First-principles data

ordered IrPtGe<sub>0.5</sub>Si<sub>1.5</sub> (Pm), As replacing Si (site 2 of 3), with 8.33% arsenic by PBE => mean density of states in a window of roughly ±0.4 eV centred on E<sub>F</sub> 0.190 states/eV per atom